When Ca2Pd2Pt2As3 [I-4m2, no. 119] is calculated with PBEsol, at 300 K with vibrations, the volume at 300 K with vibrations by PBEsol is 19.53 Å³ per atom.
When TlVOF4 [C2, no. 5] is calculated with r2SCAN+rVV10, the energy of formation is -2.71 eV per atom.
When TiNb2Sn [F-43m, no. 216] is calculated with r2SCAN, the density is 8.02 g/cm³ and the cohesive energy is 5.40 eV/atom.
When W9Al2Si [P42/mmc, no. 131] is calculated with LDA, the reflectance at 58.4 nm by TDDFT is 35.0 %, the reflectance at 30.4 nm by TDDFT is 0.67 %, the depth of absorption at 58.4 nm by TDDFT is 8.1 nm and the depth of absorption at 30.4 nm by TDDFT is 17.0 nm.
We ran r2SCAN on BaGa2H2 [P-3m1, no. 164] and found that its density is 5.29 g/cm³, its cohesive energy is 3.03 eV/atom and its states at Fermi level is 0.038 per eV per atom.
We ran r2SCAN+rVV10 on InBr [I41/amd] and found that its hole mass in the heaviest direction is 15.73 mₑ, its holes' distance to the next band at their edge is 1.10 eV, its electrons' least distance to the next band, among the states near their edge is 1.05 eV, its holes' least distance to the next band, among the states near their edge is 0.76 eV and its mean mass of the heavier carrier is 0.38 mₑ.
When Ca3Y(BO3)3 [Cm, no. 8] is calculated with PBEsol, the calculated band gap is 4.46 eV.
When LiYP2S6 [P-31c, no. 163] is calculated with r2SCAN+D4, the static permittivity is 8.1.
We ran HSE06 on ThGeSiN4 [I-4] and found that its calculated band gap is 4.43 eV.
When Li2TmCuO4 [C2/m, no. 12] is calculated with r2SCAN, the density is 6.21 g/cm³ and the energy above competing phases is 82 meV/atom.
When Cu2ZnSiTe4 [Pmn21] is calculated with r2SCAN, of the electrons alone, at long wavelengths, the refractive index is 3.194 and the birefringence is 0.109.
When Pt2Bi3 [P63/mmc, no. 194] is calculated with r2SCAN+rVV10, the share of sunlight that a flat surface absorbs is 32 % and the mean absorption of a small sphere in water from 400 to 700 nm is 17.9 μm² per μm³.
When LaReH9 [P-6m2, no. 187] is calculated with a learned potential, which relaxed it where DFT didn't, the volume, as a learned potential alone relaxes it is 7.89 Å³ per atom, the formation energy, as a learned potential alone relaxes it is -0.184 eV per atom and the energy above rivals, as a learned potential alone relaxes it is 55 meV per atom.
We ran r2SCAN+rVV10 on ThNb2Ge2C [P4/mmm, no. 123] and found that its calculated band gap is 0.00 eV.
When LiPt2Ga [Fm-3m, no. 225] is calculated with PBE, the volume is 13.9 Å³ per atom.
When TlAsO3 [P-31m, no. 162] is calculated with a calculation of effective masses (r2SCAN on HSE06's structure, without spin-orbit coupling), the mean hole mass in r2SCAN is 1.25 mₑ, the density-of-states mass of the electrons is 0.41 mₑ, the electron mass in the lightest direction is 0.37 mₑ, the electron mass in the heaviest direction is 0.45 mₑ, the electrons' distance to the next band at their edge is 2.24 eV and the density-of-states mass of the holes is 1.97 mₑ.
We ran r2SCAN on NiPtInSb [P3m1, no. 156] and found that its volume is 18.7 Å³ per atom.
We ran r2SCAN+rVV10 on TeOF2 [P212121, no. 19] and found that its density is 5.16 g/cm³, its energy above competing phases is 29 meV/atom and its cohesive energy is 3.62 eV/atom.
When TiNbCu [I4mm, no. 107] is calculated with r2SCAN+rVV10, the volume is 15.4 Å³ per atom.
We ran r2SCAN on Ra2MgPdH6 [Fm-3m, no. 225] and found that its energy of formation is -0.40 eV per atom.
When AlSiTe3 [P-31m] is calculated with r2SCAN+rVV10, the calculated band gap is 1.40 eV.
When Pd3Cd4Ga [I4/mcm, no. 140] is calculated with r2SCAN, the volume is 17.8 Å³ per atom.
We ran r2SCAN on Ba4Zn(PO4)3 [P-3m1, no. 164] and found that its density is 5.13 g/cm³, its energy above competing phases is 48 meV/atom and its cohesive energy is 5.61 eV/atom.
When YRh4Be6 [P-6m2] is calculated with r2SCAN, the net moment is 0.00 μB per atom.
When K2Na(BF4)3 [P21, no. 4] is calculated with r2SCAN+rVV10, the energy of formation is -3.22 eV per atom.
When Ba5Sb2Te5F6 [Pm, no. 6] is calculated with rev-vdW-DF2, the energy of formation is -2.44 eV per atom.
We ran r2SCAN on La2CBr [P63/mmc, no. 194] and found that its root-mean-square Fermi velocity is 4.54 10⁵ m/s and its ratio of the middle to the lowest plasma frequency is 7.4.
We ran r2SCAN+rVV10 on Na4BaAsP [R3m, no. 160] and found that its calculated Kane energy of the transition across the least direct gap is 7.25 eV.
When LaRh4Al6 [P-6m2, no. 187] is calculated with r2SCAN, the net moment is 0.00 μB per atom.
We ran r2SCAN on HgZn(SCN)4 [I-4, no. 82] and found that its density is 2.91 g/cm³, its energy above competing phases is 273 meV/atom and its cohesive energy is 4.43 eV/atom.
We ran r2SCAN on Gd3Co7Ni2B6 [Cmmm] (remark: the magnetic order is undecided) and found that its largest atomic moment is 7.10 μB, its magnetisation is 1.18 T and its size of the spin polarisation at Fermi level is 5 %.
We ran r2SCAN with spin-orbit coupling on Ba2BiN [Cmcm] and found that its inversion energy by r2SCAN (negative if inverted) is 0.20 eV.